Compound	System	Method	Remark	Density of states within about 0.4 eV of the Fermi level [states/eV per atom]
B2 IrAl	neutral Al antisite on the Ir site, supercell of 32 atoms	LAK	doubtful	0.203